First-principles data

When trigonal SiGe$_3$ [P3m1] (ε$_{biax}$ = +1.5% in the (0001) plane) is calculated with SCAN, the strain energy is 5.952 meV per atom and the average in-plane normal stress (+ tensile, − compressive) is 2.808 GPa.

When monoclinic Al$_5$Sb$_3$As$_2$ [C2] is calculated with HSE, the theoretical energy gap is 1.8 eV.

When hexagonal HgPdY [P-62m] (same cell size and shape as YPdTl) is calculated with r²SCAN, the average DOS within approximately ±0.2 eV of the Fermi level is 0.744 states/eV per atom.

When LiSc2BiO6 [R3] (R3 order with 12% unlike pairs) is calculated with GGA-PBEsol, the E$_{form}$ is -2.3 eV atom⁻¹.

We ran DSH on C5H3BrN2Se2 [P1] (at 4 GPa) and found that its theoretical energy gap is 3.6 eV.

When trigonal Ni$_4$Co$_3$PdGe$_4$ [P3m1] is calculated with MACE-MPA-0 (machine-learned potential), the C$_{44}$ is 34.07 GPa, the ν$_H$ is 0.393, the polycrystalline longitudinal sound velocity is 4.105 km/s, the polycrystalline shear wave velocity is 1.722 km/s and the Θ$_D$ (elastic) is 249.8 K.

When rhombohedral AuCa$_2$O$_2$Cl [R-3m] (ε$_{biax}$ = -1% in the (0001) plane) is calculated with LDA, the volume per atom is 17 Å³/atom.

We ran LDA (VWN) on tetragonal NiCoFe$_2$ [P4/mmm] and found that its average DOS within approximately ±0.2 eV of the Fermi level is 1.218 states/eV per atom, its Fermi-surface average of v$_F$ is 2.302 10⁵ m/s, its spin polarisation in the vicinity of the Fermi level is -74.19 % and its highest spin magnetic moment among all atomic sites is 2.610 Bohr magnetons.